Calculated properties

compound  space group  method  directionally averaged hole effective mass (harmonic mean) [m_e]
MgZn4S4Se  R3m, No. 160  r2SCAN+D3(BJ)  0.459